First-principles data

Ge2S4Se4SiSn (Pm) by optB88-vdW (remark: doubtful: it includes the strain energy of another functional's geometry) -> ΔE_mix vs. P21/m SnGeS2Se2 and P21/m SiGeS2Se2 15.96 meV/atom